Computed values

Bi₂Sb₂Te₅Se, isolated sheet | DFT (PBE) | energy of mixing from BiSbTe3 and BiSbSe3 as such sheets: 5.256 meV/atom